Relaxed structures from a DFT study of the gas-phase insertion SiCl(CH3)3 + SiHCl → CH3SiHClSiCl(CH3)CH3

They can include metastable forms and fragments. Learned potentials proposed many of the starting structures.

A free molecule (3 C, 2 Cl, 10 H and 2 Si atoms, singlet), relaxed in ωB97X-D3(BJ):
17
pbc="F F F"
C -2.068 -0.296 -1.726
H -2.94 0.224 -2.151
H -2.373 -1.312 -1.429
H -1.298 -0.38 -2.508
Si -1.403 0.616 -0.247
H -2.462 0.806 0.778
Cl -0.809 2.519 -0.843
Si 0.501 -0.372 0.642
C 1.846 -0.483 -0.64
H 2.139 0.529 -0.965
H 2.734 -0.989 -0.23
H 1.507 -1.044 -1.524
C 1.083 0.487 2.186
H 1.968 -0.019 2.603
H 0.295 0.496 2.955
H 1.353 1.53 1.955
Cl -0.071 -2.31 1.144

The reactants' complex (3 C, 2 Cl, 10 H and 2 Si atoms, singlet), relaxed in ωB97X-D3(BJ):
17
pbc="F F F"
C 1.777 -1.439 -0.124
H 1.431 -2.409 0.265
H 2.085 -1.58 -1.173
H 2.662 -1.13 0.453
Si 0.433 -0.16 -0.032
C -1.124 -0.709 -0.864
H -1.493 -1.656 -0.441
H -1.915 0.048 -0.772
H -0.914 -0.869 -1.935
C 1.015 1.518 -0.556
H 0.23 2.271 -0.395
H 1.911 1.819 0.008
H 1.272 1.504 -1.628
Cl 0.038 -0.012 2.063
Si -2.326 0.819 2.527
H -2.77 -0.308 1.61
Cl -2.312 2.294 0.994
